Simulation summary

HfO2 [P42/nmc] (+3% uniaxial strain along [100], other dimensions held) was studied in GW (G₀W₀@LDA), where its theoretical band gap equals 6.25 eV. As measured, unstrained HfO2 (phase not stated) has a band gap of 5.5 eV (bulk).

Within rigid-ion Morse (force field), pyrite-type GeO2 (at 3 GPa) is found to have a lowest optical phonon frequency at Γ (imaginary shown as negative) of 179.6 1/cm.

Within GGA-PBE, rhombohedral PbSe2Zn [#166] (remark: doubtful: it includes the strain energy of another functional's geometry) is found to have a formation enthalpy of -0.43 eV atom⁻¹.

Within r²SCAN, tetragonal InPS4 [#82] is found to have a lowest optical phonon frequency at Γ (imaginary shown as negative) of 84.02 1/cm, an average ε∞ of 5.118, a direction-averaged n(0) of 2.262 and a birefringence Δn (ne − no) of 0.058. In the lab, it shows a refractive index of 2.3495 (at 643.8 nm, in the basal plane).

cubic Cu2Se [#216] was studied in GGA-PBEsol (remark: doubtful), where its near-Fermi-level density of states (DOS, window half-width ≈ 0.2 eV) equals 0.138 states/eV per atom.

HfGe3O8 [C2/m] was studied in GGA-PBE (remark: doubtful), where its mean bond length between the Hf site and its 6 nearest neighbours equals 2.075 angstrom.

cubic AlNbRuTi [#216] (at 7.5 GPa) was studied in GGA-PBE, where its near-Fermi-level density of states (DOS, window half-width ≈ 0.2 eV) equals 1.257 states/eV per atom and its Fermi velocity averaged over the Fermi surface equals 2.548 10⁵ m/s.

Within GGA-PBE, hexagonal CuIr [#187] is found to have an average volume per atom of 13.5 Å³/atom.